## FeAl3N4 (P3m1)
DFT-HSE06 results
computed band gap: 2.8 eV

## Co7Ge (Cmce)
DFT-r2SCAN results
shear modulus: 58.7 GPa
Young's modulus: 160 GPa

## LiBiSe2 (P3m1)
AFQMC on cohesion (with the RPA's size correction) results
cohesive energy by AFQMC: 3.18 eV per atom
share of the cohesive energy that comes from correlation: 57 %

## CuFeO2 (R-3)
r2SCAN+U results
formation energy: -1.1 eV per atom
experiment: CuFeO2 (hexagonal): formation enthalpy = -513 kJ/mol (298 K)

## Ni9Ge (P4/mmm), double counting: fixed, bands: pbesol, kelvin: 600
PBEsol+DMFT at 600 K with a fixed double counting, paramagnetic results
paramagnet's gap by DMFT: 0.0 eV
mass enhancement by DMFT: 2.01
electronic heat capacity coefficient γ by DMFT, per formula unit: 138.4 mJ/(mol K²)
paramagnet's largest lasting local moment along one axis by DMFT: 0.31 μB
largest instantaneous local moment along one axis by DMFT: 1.05 μB

## Pd3B7O13Br (R3)
DFT-r2SCAN results
density: 4.92 g/cm³
cohesive energy: 5.88 eV/atom

## TiGeF6 (R3)
DFT-r2SCAN results
magnetic moment: 0.0 μB per atom

## Ti2CrSn4 (C2/c)
DFT-r2SCAN results
volume: 20 Å³ per atom

## V3WTe7Se (R3m)
r2SCAN+rVV10 results
formation energy: -0.4 eV per atom

## Mo2Mn2CuAl2B2 (Cmmm)
DFT-r2SCAN results
volume: 12 Å³ per atom

## CrMoF7 (C2)
HSE06+D3 results
computed band gap: 2.7 eV

## Co2Rh (Fd-3m)
r2SCAN+DMFT at 600 K with a fixed double counting results
magnetic ions' share of the states at the poorer edge of the gap by DMFT, taken as 0 if there is no gap or a wide band sets it: 0.00 %

## BiSb2S5 (Imm2)
r2SCAN+rVV10 results
density: 5.05 g/cm³
energy above competing phases: 16 meV/atom
cohesive energy: 3.27 eV/atom

## Ca4MgIr3O14 (R-3m)
DFT-r2SCAN results
density: 6.09 g/cm³
cohesive energy: 5.13 eV/atom
states at Fermi level: 0.395 per eV per atom

## FePdP (Pnma)
DFT-r2SCAN results
shear modulus: 70 GPa
Young's modulus: 182 GPa

## Sc2ZrO5 (Cmcm)
DFT-r2SCAN results
formation energy: -3.8 eV per atom

## CsSrBi (Pnma)
r2SCAN+rVV10 results
bulk modulus: 20 GPa

## Cd2SeI2 (Cmc21)
the RPA on a reaction (on r2SCAN's orbitals) results
energy to give off solid I by the RPA: 1.04 eV per I atom

## Pb2TiO5 (Aea2)
r2SCAN+rVV10 results
formation energy: -1.9 eV per atom

## MgPdBi2 (I4/mmm)
r2SCAN+rVV10 results
magnetic moment: 0.0 μB per atom

## SiTeS4 (P-1)
r2SCAN+rVV10 results
density: 2.90 g/cm³
energy above competing phases: 99 meV/atom
cohesive energy: 3.55 eV/atom

## Sr2HfVC2N2 (P63/mmc)
DFT-r2SCAN results
shear modulus: 105 GPa
Young's modulus: 256 GPa

## BeGe2P2 (C2)
r2SCAN+rVV10 results
computed least direct gap: 1.23 eV

## SO (sulfur monoxide) (P31)
r2SCAN+rVV10 results
magnetic moment: 0.0 μB per atom